Calculated properties

| compound | system | theory | remark | mean Cl-Ga ICOHP (added Cl bonded to 1 Ga) [eV] | mean Cl-Ga bond order ICOBI (added Cl bonded to 1 Ga) |
|---|---|---|---|---|---|
| clean GaN(10-10) surface after uptake of 2.0 Cl atoms/nm² | 0.99 nm² surface cell | r2SCAN+rVV10 | from a provisional projection | -7.13 | 0.89 |